First-principles data

## VAu (P4/mmm)
PET-OMat-S (machine-learned potential) results
highest zone-centre vibration of the computed cell: 204.2 cm⁻¹

## MgAl2Se3S (Cm)
r2SCAN+D3(BJ)-ATM results
highest zone-centre vibration of the computed cell: 446.4 cm⁻¹
energy of mixing from MgAl2Se4 and MgAl2S4 in the P-42m structure: 4.296 meV/atom

## CsKPtC2 (P3m1)
GGA-PBEsol results
highest zone-centre vibration of the computed cell: 1810 cm⁻¹

## Ca5Bi2O2 (P4/mmm)
HSE06 results
highest zone-centre vibration of the computed cell: 437.4 cm⁻¹

## Pd5Cd (P2/m)
PET-OMAD-S (machine-learned potential) results
highest zone-centre vibration of the computed cell: 218.0 cm⁻¹

## PbTiO3 (Pnma), lattice parameters set to CaTiO3 values
GGA-PBEsol results
highest zone-centre vibration of the computed cell: 900.4 cm⁻¹

## A15 Mo3Al (Pm-3n)
GGA-PBEsol results
highest zone-centre vibration of the computed cell: 353.0 cm⁻¹
Poisson's ratio (Hill average): 0.270
longitudinal speed of sound in a polycrystal: 6.875 km/s
transverse speed of sound in a polycrystal: 3.857 km/s
elastic Debye temperature: 519.2 K

## LaIn2Al2 (I4/mmm)
MACE-MPA-0 (machine-learned potential) results
highest zone-centre vibration of the computed cell: 243.9 cm⁻¹

## SnCl2 (P21/m)
r²SCAN results
highest zone-centre vibration of the computed cell: 234.3 cm⁻¹

## CuO (Pca21), lattice parameters set to SnO values
rVV10 results
remark: doubtful
highest zone-centre vibration of the computed cell: 553.5 cm⁻¹

## ordered TaAs1.25P0.75 (P1)
GGA-PBEsol results
highest zone-centre vibration of the computed cell: 371.9 cm⁻¹
energy of mixing from TaP2 and TaAs2 in the C2/m structure: 13.24 meV/atom

## Al4PAs2Sb (I-4)
HSE06 results
highest zone-centre vibration of the computed cell: 397.6 cm⁻¹

## CaZnTe2 (P-31m)
PET-OMat-S (machine-learned potential) results
highest zone-centre vibration of the computed cell: 211.3 cm⁻¹

## MgV2S4O2 (Cm)
r²SCAN results
highest zone-centre vibration of the computed cell: 800.5 cm⁻¹

## wurtzite BAs (P63mc)
GGA-PBEsol results
highest zone-centre vibration of the computed cell: 701.4 cm⁻¹

## ordered Sr0.5Ca0.5As (P-6m2)
r²SCAN results
highest zone-centre vibration of the computed cell: 229.5 cm⁻¹